DFT results

When CH3N* → CH2N* + H* on the Si-terminated tetragonal MoSi2(112) surface is calculated with harmonic transition-state theory on rev-vdW-DF2 (remark: this method missed its lab check on barriers; the surface itself rearranges; the barrier may be too low, as DFT didn't follow the whole path), the log10(kf/s⁻¹) at 200 °C is -0.9, the log10(kf/s⁻¹) at 300 °C is 1.5, the log10(kf/s⁻¹) at 400 °C is 3.2 and the common logarithm of the rate constant of the back reaction in s⁻¹ per site, at 300 °C and unit coverages is 3.1.
We ran harmonic transition-state theory on optB88-vdW//rev-vdW-DF2 on the elementary step Mo(NH3)Cl2* → Mo(NH3)Cl* + Cl* on β-Mo2N(001) (Mo/N termination) (remark: the same calculation in rev-vdW-DF2 missed its lab check on barriers) and found that its log10(kf/s⁻¹) at 200 °C is 8.4, its log10(kf/s⁻¹) at 300 °C is 9.2, its log10(kf/s⁻¹) at 400 °C is 9.8 and its common logarithm of the rate constant of the back reaction in s⁻¹ per site, at 300 °C and unit coverages is 11.9.
When the decomposition of surface-bound C2H2 to surface-bound CHC and hydrogen adatom on W(110) is calculated with harmonic transition-state theory on optB88-vdW//rev-vdW-DF2 (remark: the same calculation in rev-vdW-DF2 missed its lab check on barriers), the log10(kf/s⁻¹) at 200 °C is 2.2, the log10(kf/s⁻¹) at 300 °C is 4.2, the log10(kf/s⁻¹) at 400 °C is 5.6, the common logarithm of the rate constant of the back reaction in s⁻¹ per site, at 300 °C and unit coverages is 3.5 and the log10 of the reaction probability per gas-surface collision at 300 °C is 0.0.
We ran harmonic transition-state theory on RPBE//rev-vdW-DF2 on the reaction CCHCHCCHCHCH2CO* → CCHCHCCHCHCHCO* + H* on Rh(211) and found that its log10(kf/s⁻¹) at 200 °C is 6.8, its log10(kf/s⁻¹) at 300 °C is 8.0, its log10(kf/s⁻¹) at 400 °C is 8.7 and its common logarithm of the rate constant of the back reaction in s⁻¹ per site, at 300 °C and unit coverages is 6.5.
We ran harmonic transition-state theory on optB88-vdW//rev-vdW-DF2 on the reaction Ru(dmbd)(CO)* → Ru(dmbd)* + CO* on Ru/Si-terminated CsCl-type RuSi(110) (dmbd: 2,3-dimethylbutadiene) (remark: the same calculation in rev-vdW-DF2 missed its lab check on barriers) and found that its log10(kf/s⁻¹) at 200 °C is 6.8, its log10(kf/s⁻¹) at 300 °C is 7.8, its log10(kf/s⁻¹) at 400 °C is 8.6 and its common logarithm of the rate constant of the back reaction in s⁻¹ per site, at 300 °C and unit coverages is 8.0.
We ran harmonic transition-state theory on optB88-vdW//rev-vdW-DF2 on Co(CH3)Cl* + H* → CoCl* + CH4* on Co(0001) (remark: the same calculation in rev-vdW-DF2 missed its lab check on barriers; the saddle is only one stage's, and another may be higher; DFT didn't follow the whole path) and found that its log10 of the forward rate constant in site⁻¹ s⁻¹ at 200 °C and unit coverages is 5.5, its log10 of the forward rate constant in site⁻¹ s⁻¹ at 300 °C and unit coverages is 7.0, its log10 of the forward rate constant in site⁻¹ s⁻¹ at 400 °C and unit coverages is 8.1 and its common logarithm of the rate constant of the back reaction in s⁻¹ per site, at 300 °C and unit coverages is 5.4.
When the decomposition of surface-bound CH2OH to surface-bound CHOH and hydrogen adatom on Mo(321) is calculated with harmonic transition-state theory on RPBE//rev-vdW-DF2, the log10(kf/s⁻¹) at 200 °C is 3.5, the log10(kf/s⁻¹) at 300 °C is 5.1, the log10(kf/s⁻¹) at 400 °C is 6.2 and the common logarithm of the rate constant of the back reaction in s⁻¹ per site, at 300 °C and unit coverages is 5.1.
We ran harmonic transition-state theory on rev-vdW-DF2 on the reaction CH2C* → CHC* + H* on Ir(111) (remark: this method missed its lab check on barriers) and found that its log10(kf/s⁻¹) at 200 °C is -0.1, its log10(kf/s⁻¹) at 300 °C is 2.3, its log10(kf/s⁻¹) at 400 °C is 4.0 and its common logarithm of the rate constant of the back reaction in s⁻¹ per site, at 300 °C and unit coverages is 6.4.